Computed values

Compound  Symmetry  Functional  Remark  Result
tetragonal chromium(II) oxide  P42/mmc, no. 131  MS-B86bl  not the ground state  V/N 12 Å³ per atom
tetragonal Hf3SiO8  I-42m, no. 121  r2SCAN  -  V/N 11 Å³ per atom
orthorhombic Nb2Cu  Fmmm, no. 69  SevenNet-0 (machine-learned potential)  -  lowest q = 0 optical phonon frequency ν_opt (minus sign if imaginary) 72.29 cm^-1
rhombohedral zinc silicon arsenide  R3m, no. 160  LDA  without LO-TO splitting  highest phonon wavenumber at q = 0 (without LO–TO splitting) 437 cm^-1